* Mg2RhSb3O10(OH)2 (space group No. 2): PBEsol shear elastic modulus 47 GPa, modulus of elasticity 118 GPa
* ordered Hf0.5Zr0.5O2 (space group No. 13): r2SCAN shear elastic modulus 45 GPa, modulus of elasticity 125 GPa